DFT results

- baddeleyite-type hafnium oxide, hafnium-site phosphorus ($\mathrm{P_{Hf}}$), μ$_{tot}$(q = 0) = 1 μB, μ$_{tot}$(q = -1) = 0 μB: r2SCAN meta-GGA (remark: one charge is never the lowest (negative U); such values missed their lab check) relaxation energy (charge 0, from the geometry of charge -1) 1.13 eV, Huang Rhys factor (charge 0, from the geometry of charge -1) 24, effective phonon energy (charge 0, along the 0/-1 configuration coordinate) 42 meV, relaxation energy (charge -1, from the geometry of charge 0) 1.28 eV, Huang Rhys factor (charge -1, from the geometry of charge 0) 26, effective phonon energy (charge -1, along the 0/-1 configuration coordinate) 43 meV
- α-quartz silica, interstitial gold atom ($\mathrm{Au_{i}}$), μ$_{tot}$(q = +1) = 0 μB, μ$_{tot}$(q = 0) = 1 μB: HSE06 hybrid DFT (remark: one charge is never the lowest (negative U); such values missed their lab check) relaxation energy (charge +1, from the geometry of charge 0) 1.74 eV, Huang Rhys factor (charge +1, from the geometry of charge 0) 83, effective phonon energy (charge +1, along the +1/0 configuration coordinate) 17 meV, relaxation energy (charge 0, from the geometry of charge +1) 1.96 eV, Huang Rhys factor (charge 0, from the geometry of charge +1) 110, effective phonon energy (charge 0, along the +1/0 configuration coordinate) 15 meV
- wurtzite GaN (space group P63mc), As on N's site next to interstitial H, net spin 1 μB at charge 0 and 0 μB at charge -1, in a metastable form at charge 0: HISS (remark: one charge is never the lowest (negative U); such values missed their lab check) relaxation energy (charge 0, from the geometry of charge -1) 0.66 eV, Huang Rhys factor (charge 0, from the geometry of charge -1) 16, effective phonon energy (charge 0, along the 0/-1 configuration coordinate) 37 meV, relaxation energy (charge -1, from the geometry of charge 0) 1.10 eV, Huang Rhys factor (charge -1, from the geometry of charge 0) 22, effective phonon energy (charge -1, along the 0/-1 configuration coordinate) 47 meV